Simulation summary

r²SCAN run on Sc2MoMn3 (C2/m) finished: Sc 3d partial density of states at the Fermi level per eV per Sc atom = 0.84, Mo 4d partial density of states at the Fermi level per eV per Mo atom = 0.70, Mn 3d partial density of states at the Fermi level per eV per Mn atom = 0.63
r²SCAN run on Sn₄Pd₃IrSr₂ (P-4m2, tetragonal) finished: Sr 4d partial density of states at the Fermi level per eV per Sr atom = 0.41, Ir 5d partial density of states at the Fermi level per eV per Ir atom = 0.92, Pd 4d partial density of states at the Fermi level per eV per Pd atom = 0.27, Sn 5s partial density of states at the Fermi level per eV per Sn atom = 0.049, Sn 5p partial density of states at the Fermi level per eV per Sn atom = 0.48
r²SCAN run on InCu₂Ca₂ (C2/c, monoclinic) finished: Ca 3d partial density of states at the Fermi level per eV per Ca atom = 0.50, Cu 3d partial density of states at the Fermi level per eV per Cu atom = 0.12, In 5s partial density of states at the Fermi level per eV per In atom = 0.026, In 5p partial density of states at the Fermi level per eV per In atom = 1.14
r2SCAN+rVV10 run on InTe (P6₃/mmc, hexagonal) finished: In 5s partial density of states at the Fermi level per eV per In atom = 0.23, In 5p partial density of states at the Fermi level per eV per In atom = 0.10, Te 5s partial density of states at the Fermi level per eV per Te atom = 0.025, Te 5p partial density of states at the Fermi level per eV per Te atom = 0.24
r²SCAN run on Ga₅Y₃ (Pnma, orthorhombic) finished: Y 4d partial density of states at the Fermi level per eV per Y atom = 0.64, Ga 4s partial density of states at the Fermi level per eV per Ga atom = 0.023, Ga 4p partial density of states at the Fermi level per eV per Ga atom = 0.30
r²SCAN run on Rh₃Ni₃Cr₂ (Pmmm, orthorhombic) finished: Cr 3d partial density of states at the Fermi level per eV per Cr atom = 0.96, Ni 3d partial density of states at the Fermi level per eV per Ni atom = 0.86, Rh 4d partial density of states at the Fermi level per eV per Rh atom = 0.66
r²SCAN run on OsScBaO₆ (P312, trigonal) finished: Ba 5d partial density of states at the Fermi level per eV per Ba atom = 0.059, Sc 3d partial density of states at the Fermi level per eV per Sc atom = 0.11, Os 5d partial density of states at the Fermi level per eV per Os atom = 1.37, O 2p partial density of states at the Fermi level per eV per O atom = 0.23
r²SCAN run on ZrPd4Al3 (R-3m) finished: Zr 4d partial density of states at the Fermi level per eV per Zr atom = 1.46, Pd 4d partial density of states at the Fermi level per eV per Pd atom = 0.28, Al 3p partial density of states at the Fermi level per eV per Al atom = 0.35
r²SCAN run on Pd₃Mg₄As (R-3m, rhombohedral) finished: Pd 4d partial density of states at the Fermi level per eV per Pd atom = 0.18, As 4s partial density of states at the Fermi level per eV per As atom = 0.036, As 4p partial density of states at the Fermi level per eV per As atom = 0.41
r²SCAN run on HfAuGa (P-6m2) finished: Hf 5d partial density of states at the Fermi level per eV per Hf atom = 0.63, Au 5d partial density of states at the Fermi level per eV per Au atom = 0.088, Ga 4s partial density of states at the Fermi level per eV per Ga atom = 0.007, Ga 4p partial density of states at the Fermi level per eV per Ga atom = 0.099
r2SCAN+rVV10 run on Te (R-3m, rhombohedral) finished: Te 5s partial density of states at the Fermi level per eV per Te atom = 0.029, Te 5p partial density of states at the Fermi level per eV per Te atom = 0.50
r²SCAN run on InCu₂Sm₂ (P4/mbm, tetragonal) finished: Sm 5d partial density of states at the Fermi level per eV per Sm atom = 1.07, Cu 3d partial density of states at the Fermi level per eV per Cu atom = 0.092, In 5s partial density of states at the Fermi level per eV per In atom = 0.025, In 5p partial density of states at the Fermi level per eV per In atom = 0.59
r²SCAN run on Ta₅Sb (Cmmm, orthorhombic) finished: Ta 5d partial density of states at the Fermi level per eV per Ta atom = 0.71, Sb 5s partial density of states at the Fermi level per eV per Sb atom = 0.026, Sb 5p partial density of states at the Fermi level per eV per Sb atom = 0.052
r²SCAN run on RhRuCr₂ (Pmmn, orthorhombic) finished: Cr 3d partial density of states at the Fermi level per eV per Cr atom = 0.61, Ru 4d partial density of states at the Fermi level per eV per Ru atom = 0.72, Rh 4d partial density of states at the Fermi level per eV per Rh atom = 0.47
r²SCAN run on Sn₃Pt₇ (C2/m, monoclinic) finished: Pt 5d partial density of states at the Fermi level per eV per Pt atom = 0.23, Sn 5s partial density of states at the Fermi level per eV per Sn atom = 0.060, Sn 5p partial density of states at the Fermi level per eV per Sn atom = 0.12
r²SCAN run on Ti4NbRu5 (P4/mmm) finished: Ti 3d partial density of states at the Fermi level per eV per Ti atom = 0.27, Nb 4d partial density of states at the Fermi level per eV per Nb atom = 0.99, Ru 4d partial density of states at the Fermi level per eV per Ru atom = 0.21